Calculations on La2Pt3GaSn4 (space group P-4m2) with DFT-r2SCAN yield a La 5d orbital occupancy per atom of 2.1, a DOS-weighted average of E − EF over occupied La 5d states of -2.42 eV, a La 4f orbital occupancy per atom of 0.2, a DOS-weighted average of E − EF over occupied La 4f states of -1.66 eV, a Pt 5d orbital occupancy per atom of 9.0 and a DOS-weighted average of E − EF over occupied Pt 5d states of -3.64 eV.